{"formula": "amorphous Si3N4 with surface densities of 4.3 NH2 and 4.3 NH per nm²", "case": "diethyl sulfide adsorbed, 1.16 nm² surface unit cell", "xc": "transition-state theory on HSE06-D3(BJ)//r²SCAN+rVV10", "remark": "not checked against measurements; one patch of a glass that a learned potential made; the slab has a lower form", "Arrhenius desorption activation energy of the intact molecule at 250 °C [eV]": 0.64, "log10 k_des (k_des in s⁻¹) for desorption of the intact molecule at 150 °C": 8.7, "log10 k_des (k_des in s⁻¹) for desorption of the intact molecule at 250 °C": 10.1, "log10 k_des (k_des in s⁻¹) for desorption of the intact molecule at 350 °C": 11.1, "log10 k_des (k_des in s⁻¹) for desorption of the intact molecule at 450 °C": 11.8}
{"formula": "Al2O3", "sg": "R-3c, No. 167", "case": "corundum lattice, compressive loading in the [10-10] direction, remaining stresses relaxed to zero", "xc": "r2SCAN meta-GGA", "compressive load per unit instantaneous area at 12% axial shortening [GPa]": 68.4, "compressive load per unit instantaneous area at 14% axial shortening [GPa]": 83.4, "compressive load per unit instantaneous area at 16% axial shortening [GPa]": 99.8, "compressive load per unit instantaneous area at 18% axial shortening [GPa]": 117.8}
{"formula": "O interstitial in amorphous In-Ga-Zn-O (In:Ga:Zn = 2:1:1)", "case": "site that forms a peroxide in charge state 0, with one O bonded to Ga at 2.01 Å and In at 2.18 Å and the other to In at 2.20, 2.21 and 2.60 Å, E_F at the CBM, relative to ½O2", "xc": "HSE06 hybrid DFT", "remark": "a learned potential made the glass; not checked against measurements, and a related check on crystals missed; a single hole may be bound too weakly; one site in one model", "energy of formation for charge state -1 [eV]": 0.60}
{"formula": "a-In-Ga-O (cation ratio In:Ga = 1:1)", "case": "In atom (neighbours O at 2.05, 2.09, 2.13, 2.18 and 2.20 Å; nearest metal In at 3.35 Å; 4.28 Å from the defect) at an O vacancy (charge +1; the missing O was bonded to 3 Ga; nearest metals Ga at 2.0 Å, Ga at 2.0 Å, Ga at 2.4 Å, In at 3.4 Å and Ga at 3.7 Å)", "xc": "r2SCAN meta-GGA", "remark": "not checked against measurements; a learned potential made the glass; it may ionize in a larger cell; this method's Ga and In couplings were 30 to 70% too small in two measured radicals; the isotropic part lacks core polarization; this form is never the stable one in HSE06", "A_iso(¹¹⁵In) [MHz]": 71.9, "¹¹⁵In HFCC (smallest-magnitude principal component) [MHz]": 71.4, "¹¹⁵In hyperfine coupling tensor principal component (intermediate in magnitude) [MHz]": 71.4, "¹¹⁵In A-tensor principal value (largest by absolute value) [MHz]": 72.9}
{"formula": "the reaction NH2* → NH* + H* on Al-terminated θ-CuAl2(001)", "xc": "harmonic transition-state theory on rev-vdW-DF2", "remark": "this method missed its lab check on barriers", "log10(k_1/s⁻¹), forward step, T = 200 °C": 2.4, "log10(k_1/s⁻¹), forward step, T = 300 °C": 4.3, "log10(k_1/s⁻¹), forward step, T = 400 °C": 5.7, "common logarithm of the rate constant of the back reaction in s⁻¹ per site, at 300 °C and unit coverages": 1.4}
{"formula": "the reaction 6 Al(CH3CH(CH2)CH3)3(g) + Ru(chd)(CO)3(g) → RuAl6(s) + C6H6(g) + 9 CH3CH(CH3)CH3(g) + 9 CH3C(CH2)CH3(g) + 3 CO(g) + H2(g)", "case": "chd: 1,3-cyclohexadiene", "xc": "r²SCAN+rVV10//rev-vdW-DF2", "remark": "this method missed its lab check, putting depositions too far uphill", "electronic reaction energy ΔE_r [eV]": 0.59, "reaction free energy at 200 °C with each gas at 1 bar [eV]": -11.50, "reaction free energy at 300 °C with each gas at 1 bar [eV]": -13.82, "reaction free energy at 400 °C with each gas at 1 bar [eV]": -16.12}
{"formula": "α-cristobalite SiO2(101) with 4.9 single silanols per nm²", "case": "gain peak (mostly the O-H stretch of hydrogen-bonded OH bonded to Si) in the infrared difference spectrum (after less before, reacting groups only, field normal to the surface, 20 cm-1 line width) of the step O-HfCl3* + NH3 → O-HfCl2(NH2)* + HCl (earlier: HfCl4 binds at O-H and loses Cl as HCl), 1.6 nm² cell", "xc": "r²SCAN+rVV10", "remark": "not checked against measurements; the product may have lower forms", "IR intensity gain per cell, expressed as a single line of equal peak height [km/mol]": 310}
{"formula": "the reaction Al(CH3CH(CH2)CH3)F* → Al(CH3CH(CH2)CH3)* + F* on Al-terminated Al3Ta(110)", "xc": "rev-vdW-DF2", "remark": "this method puts whole depositions too far uphill", "reaction energy with each species adsorbed separately [eV]": 0.65}
{"formula": "hydroxylated (001) face of monoclinic-phase HfO2 with bridge-bonded OH at an areal density of 7.6 nm⁻²", "case": "band of the antisymmetric deformation of CH3 bonded to Si (6 modes per cell) at the reacting site after the step O-H* + SiMe3(NMe2) → O-SiMe3* + HNMe2, 1.1 nm² supercell", "xc": "GGA-PBEsol", "remark": "such values missed their lab check in r2SCAN+rVV10; the product may have lower forms", "intensity-weighted band centre (harmonic) [cm^-1]": 1391}
{"formula": "gaseous IF7", "case": "name: iodine heptafluoride", "xc": "ωB97M-V without VV10//ωB97X-D3(BJ)", "dipole moment [D]": 0.00}
{"formula": "W", "sg": "Im-3m, No. 229", "case": "H_i, ground-state configuration, H adjacent to 4 W", "xc": "r2SCAN meta-GGA", "Bader charge on H [e]": -0.56, "QTAIM atomic basin volume of H [Å³]": 3.3}
{"formula": "solid Co(C13H14) (C13H14 has SMILES c1c[cH-]c(CCCc2ccc[cH-]2)c1)", "case": "molecular crystal, space group Pc, 2 formula units per primitive cell", "xc": "rev-vdW-DF2", "dens. [g/cc]": 1.629, "lattice constant along the unique axis [Å]": 7.162}
{"formula": "gaseous trimethylborane (BMe3)", "case": "C atom (bonded to 3 H and B; one of 3 alike), isolated molecular species", "xc": "r²SCAN+rVV10", "shortest C–H bond length [Å]": 1.09, "longest C–H bond [Å]": 1.10, "bond length d(C-B) [Å]": 1.57}
{"formula": "Al(EtCp)Cl adsorbed on Al/Co-terminated CoAl(110)", "xc": "RPBE//rev-vdW-DF2", "remark": "the same calculation in rev-vdW-DF2 missed its lab check", "energy of formation from Al(s), CH4(g), HCl(g) and H2(g) [eV]": 5.68}
{"formula": "4H-SiC", "case": "Be_C, 4H structure, k site of the C sublattice, defect charge -2, 1e20 defects per cm³, phonon-carrier scattering excluded, isotropic average", "xc": "HSE06 (partly with r²SCAN force constants) + T-matrix and Boltzmann transport", "remark": "the same calculation in r2SCAN missed its lab check on dopants that give free carriers; the defect's scattering is probably a little low; the change in the bonds probably reaches beyond the atoms calculated", "lattice thermal conductivity reduction at room temperature [%]": 38, "increase in thermal resistivity at room temperature [m K/kW]": 1.3}
{"formula": "oxidative addition reaction Rh(CH2CHCH2)(CO)2 + H2 → RhH2(CH2CHCH2)(CO)2 in the gas phase", "xc": "ωB97M-V//ωB97X-D3(BJ)", "remark": "this method missed its lab check on activation energies", "TS enthalpy at 298 K relative to separated reactants (singlet pathway, step 1 of 2) [kJ mol⁻¹]": 35.0}
{"formula": "Cu", "sg": "Fm-3m", "case": "F migration by the interstitial mechanism, under 1 bar of F2, as if the solution stayed dilute and no compound formed", "xc": "r²SCAN+rVV10 + harmonic transition-state theory on rescaled r²SCAN geometries and vibrations", "remark": "not checked against measurements", "common logarithm of the permeability coefficient in atoms per metre per second at 100 °C": 11.4, "common logarithm of the permeability coefficient in atoms per metre per second at 400 °C": 14.5, "common logarithm of the permeability coefficient in atoms per metre per second at 800 °C": 15.9}
{"formula": "reaction GeHF(g) + e⁻ → GeF(g) + H⁻(g)", "xc": "B2GP-PLYP-D3(BJ)//ωB97X-D3(BJ)", "remark": "not checked against measurements", "thermodynamic threshold energy at 0 K [eV]": 2.23}
{"formula": "Cl–Si(100)(2×1) with one Si–Cl bond per dimer atom", "case": "reacted NF3 (split into N (on Si) and 3 × F (on Si)), at a coverage of 0.85/nm²", "xc": "r²SCAN on r²SCAN+rVV10 geometries", "remark": "other products may be lower", "adsorbate-induced vacuum level shift relative to the adsorbate-free surface [eV]": 0.09}
{"formula": "the reaction IrF6(g) + 3 SiH(CH3)3(g) → Ir(s) + 3 SiF(CH3)3(g) + 3 HF(g)", "xc": "CCSD(T) with measured sublimation enthalpies", "reaction enthalpy at 298 K [eV]": -12.25}
{"formula": "a Si vacancy near the interface of Si3N4 on Si(001)", "case": "3.8 Å into the Si from interface 2, at a site bonded to 4 Si", "xc": "HSE06 hybrid DFT", "remark": "one site in one model", "total spin magnetic moment (q = -1) [μ_B]": 1, "minimum silicon–silicon separation across the vacancy in the -1 charge state [Å]": 2.55, "largest atomic Hirshfeld spin population, on Si, charge state -1 [μ_B]": 0.27}
{"formula": "Si substituting for Ni at the coincidence interface of Si-terminated NiSi2(111) with Ta-terminated WC-type TaN(0001)", "case": "one antisite atom per 0.88 nm², matched at 7:12 surface cells, rotated by 10.9°, TaN strained by -1% and -1%", "xc": "GGA-PBEsol", "remark": "the same calculation in r2SCAN missed its lab check; an idealized interface, with no sites tried inside the TaN; the conductor would break within itself first", "Rice–Wang strengthening energy per antisite atom on the NiSi2 fracture surface (positive if strengthening, negative if embrittling) [eV]": 0.32}
{"formula": "gaseous [MoMe5]2", "xc": "r²SCAN-D4//PBE0-D3(BJ)", "remark": "a ground state's spin is unsure", "ΔE_ST (E_T − E_S) [kJ mol⁻¹]": 0.1}
{"formula": "a rearranged form of amorphous InGaZnO4 with OH, after replacing 0.9 OH per nm² by Br", "case": "1.16 nm² cell", "xc": "r²SCAN+rVV10", "remark": "one patch of a glass that a learned potential made", "VBM of the upper half of the slab vs. vacuum [eV]": -7.06, "conduction band edge of the slab's upper half on the absolute (vacuum) scale [eV]": -4.72}